We ran r2SCAN on ordered Hf₀.₇₅Ti₀.₂₅O₂ [I4̄2m, No. 121] and found that its static relative permittivity is 43. When Ba₃Zn₆Si₄TeO₂₀ [C2/m, No. 12] is calculated with r2SCAN, the ω_LO,max is 1060 1/cm. When KLiTmF₅ [P2₁/c, No. 14] (T = 300 K) is calculated with r2SCAN, the upper cut-off frequency enclosing 50% of the integrated spectral thermal conductivity κ(ω) for 100 nm grains is 54 1/cm and the upper cut-off frequency enclosing 90% of the integrated spectral thermal conductivity κ(ω) for 100 nm grains is 169 1/cm. When the Ca(2p3/2) photoemission peak of CaSn₂O₃ [Pnma, No. 62] is calculated with HSE06, the binding energy with respect to the top of the valence band is 344.21 eV. We ran r2SCAN on HoNiSi₂ [Cmcm, No. 63] and found that its superconducting gap parameter Δ without local 4f moments is 0.045 meV, its superconducting penetration depth λ_L (4f moments omitted) is 48 nm, its superconducting coherence length without 4f magnetic moments is 2200 nm, its electronic specific heat coefficient γ including electron-phonon enhancement is 4.4 mJ/(K² mol of formula units), its density of states at the Fermi level for both spins is 0.34 per eV per atom and its plasma frequency is 4.9 eV. When Ba2LaGaS5 [P-1] is calculated with r²SCAN+rVV10, the V/N is 27 A^3/atom. When free holes in Li₅TaO₅ [C2/c, No. 15] is calculated with HSE06 with spin–orbit coupling, the highest power factor normalised by the relaxation time at 300 K is 24 ×10¹⁰ W/(m K² s), the highest power factor normalised by the relaxation time at 600 K is 34 ×10¹⁰ W/(m K² s) and the highest power factor normalised by the relaxation time at 900 K is 37 ×10¹⁰ W/(m K² s). We ran r2SCAN on GaBF₄ [Pnma, No. 62] and found that its static relative permittivity is 19.